Simulation summary

At the PBE+D3(BJ) level, a neutral N vacancy (VN) (site 4 of 4) in GeSi2N4 (space group P21/m, monoclinic) (periodic cell with 28 atoms) (remark: doubtful) shows a net spin moment of the cell of 0.081 μB and a largest spin moment on one atom of 0.029 μB.